Computed values

When Al1 Ga3 Mg2 O8 in R-3m is calculated with HSE06, the calculated minimum direct band gap is 5.380 eV and the harmonic mean of the directional hole effective masses is 1.370 m₀.